Relaxed structures from a DFT study of an O vacancy in amorphous Ga2O3

They can include metastable forms and reference structures, such as a clean host or a free molecule. Learned potentials proposed many of the starting structures, and made any amorphous part.

A periodic cell (Ga72O107, charge +2), relaxed in HSE06:
179
Lattice="12.8654 0 0 0 12.8654 0 0 0 12.8654" pbc="T T T"
Ga 5.956 4.095 0.004
O 12.675 12.083 0.028
Ga 10.762 6.449 0.16
O 6.482 6.959 0.175
O 4.934 11.225 0.208
Ga 8.85 3.88 0.532
O 3.335 0.895 0.564
O 1.794 6.205 0.587
O 12.321 9.546 0.615
Ga 6.706 11.049 0.571
Ga 6.958 1.322 0.86
Ga 1.879 1.996 1.02
O 2.586 3.785 1.048
Ga 2.219 7.933 1.017
Ga 5.274 8.088 0.984
Ga 8.029 6.955 1.057
O 9.823 10.094 1.12
Ga 11.399 11.224 1.136
O 8.378 2.341 1.337
Ga 4.315 12.434 1.42
O 12.782 4.122 1.459
Ga 11.382 1.516 1.74
O 8.156 5.198 1.709
O 5.521 3.985 1.873
O 3.789 7.6 1.897
O 10.554 12.755 1.886
O 0.352 1.432 2.032
O 10.99 6.302 1.966
O 6.076 9.365 1.992
O 5.827 0.552 2.118
Ga 1.516 5.132 2.07
O 7.556 11.33 2.257
Ga 12.45 9.116 2.419
Ga 8.614 9.858 2.512
O 8.474 7.943 2.625
O 1.272 8.426 2.6
O 10.603 2.916 2.668
Ga 3.871 3.633 2.752
Ga 11.615 4.638 2.807
O 12.302 10.925 2.836
O 3.781 11.462 2.871
O 2.663 2.206 2.974
Ga 6.804 4.777 3.044
O 6.018 6.561 3.014
O 3.099 5.29 3.193
O 0.353 5.445 3.537
Ga 4.231 6.811 3.576
Ga 10.281 6.988 3.551
Ga 9.94 12.358 3.608
Ga 6.792 12.644 3.556
Ga 1.067 1.713 3.717
Ga 9.065 2.449 3.706
Ga 5.394 9.802 3.664
O 8.53 0.628 3.822
O 7.367 3.128 3.765
O 11.366 8.463 3.783
O 9.486 10.604 3.982
O 10.537 5.232 4.192
Ga 7.41 7.28 4.193
O 3.96 8.742 4.228
Ga 2.123 8.927 4.169
Ga 2.84 11.943 4.301
O 1.288 0.06 4.403
Ga 12.789 11.625 4.477
O 11.351 0.138 4.614
O 4.636 3.538 4.557
O 6.091 11.231 4.573
O 7.37 5.526 4.798
O 6.537 8.709 4.847
O 1.627 10.552 4.787
O 12.8 2.531 4.891
O 5.922 0.732 4.987
Ga 6.124 2.493 5.008
O 9.216 7.586 4.97
Ga 0.733 6.117 5.216
Ga 10.402 9.498 5.166
O 1.839 7.548 5.331
O 9.959 2.789 5.369
O 4.261 6.374 5.457
Ga 3.716 4.648 5.743
O 11.858 10.553 5.691
Ga 11.306 1.595 5.791
O 1.825 4.672 5.837
Ga 10.712 4.628 5.911
O 3.662 12.12 5.926
Ga 5.565 12.104 6.221
O 12.102 6.236 6.297
Ga 0.744 3.326 6.37
O 6.866 3.143 6.532
Ga 7.644 4.825 6.474
Ga 3.353 7.608 6.588
Ga 6.359 8.858 6.648
O 9.534 9.304 6.771
O 9.348 5.394 6.859
Ga 9.23 7.333 6.859
O 11.906 3.685 7.011
O 1.619 1.905 7.083
Ga 2.513 11.27 7.102
O 2.86 9.414 7.228
O 5.671 10.416 7.24
O 7.463 7.568 7.366
Ga 12.458 10.421 7.409
O 11.585 1.017 7.535
O 4.091 4.164 7.482
O 0.22 8.691 7.583
O 0.812 11.838 7.606
O 4.963 7.98 7.657
O 6.579 12.794 7.668
O 2.397 6.767 8
Ga 12.122 7.034 8.035
Ga 5.815 3.429 8.075
O 6.73 5.103 8.067
O 4.717 1.832 8.189
Ga 3.025 2.457 8.197
Ga 0.439 0.906 8.321
O 10.353 7.512 8.363
Ga 6.143 6.763 8.603
Ga 4.337 9.818 8.595
O 3.555 11.605 8.587
Ga 7.843 11.823 8.606
Ga 1.704 8.393 8.732
Ga 9.772 9.273 8.709
O 11.161 10.496 8.676
O 9.486 12.528 8.834
Ga 11.617 3.792 8.868
O 2.143 3.825 9.072
O 8.08 10.01 9.135
Ga 10.381 1.18 9.215
O 9.922 3.068 9.2
Ga 3.092 5.451 9.151
O 12.204 5.475 9.176
Ga 5.896 0.814 9.309
O 1.987 1.055 9.478
O 12.709 2.442 9.478
O 6.774 2.551 9.492
O 4.769 5.997 9.696
O 0.293 7.656 9.804
O 2.973 9.082 9.805
Ga 3.021 12.488 10.08
O 11.833 0.185 10.212
O 6.681 7.602 10.222
O 5.199 10.141 10.249
O 7.077 12.461 10.175
Ga 11.19 11.298 10.315
Ga 8.312 2.953 10.4
Ga 6.85 9.437 10.472
O 4.514 0.575 10.613
Ga 1.41 2.834 10.563
Ga 0.381 5.945 10.714
O 10.267 8.984 10.703
O 2.247 5.87 10.816
O 12.684 10.242 10.878
O 9.225 1.458 10.95
Ga 12.033 8.527 11.018
Ga 5.339 6.807 11.33
Ga 8.5 12.697 11.338
O 3.142 3.162 11.404
O 2.479 11.386 11.417
O 0.317 4.217 11.452
Ga 3.625 9.787 11.459
O 9.852 11.421 11.587
Ga 12.437 0.738 11.877
O 7.699 4.046 11.912
Ga 4.146 1.733 11.957
O 12.141 6.927 11.966
O 1.066 1.744 12.136
O 4.492 8.261 12.159
O 7.529 9.834 12.181
Ga 2.866 4.886 12.307
O 4.709 5.268 12.281
Ga 9.38 9.531 12.255
Ga 0.921 10.64 12.315
O 5.781 2.275 12.601
Ga 12.035 3.669 12.711
O 10.412 4.614 12.706
O 11.344 1.951 12.8
O 9.339 7.562 12.804
O 2.162 9.339 12.753
O 7.506 12.68 12.861
